First-principles data

HSE06 run on LiO (dilithium peroxide) in P4_2/mnm, #136 finished: lattice constant a = 4.772 Å, c-axis lattice parameter = 3.411 Å, ρ = 1.962 g/cc, average nearest-neighbor distance = 1.699 Å; vs observed: LiO (hexagonal, P63/mmc): density 2.31 g/cm³ (298 K)
r²SCAN run on GaNaTe2 in I-42d, #122 finished: formation enthalpy = -0.72 eV atom⁻¹